Compound, System, Method, Remark, "E_b,n (classical, CC diagram, q = -4 before capture) [eV]", Marcus barrier for conduction-band electron capture by the -4 charge state [eV]
monoclinic HfO2, "Tc at the Hf position, net spin 1 μB at charge -4 and 0 μB at charge -5", r²SCAN, "one charge is never the lowest (negative U); an unsure charge correction; such barriers missed their lab check, and real ones can be far lower", 0.04, 0.04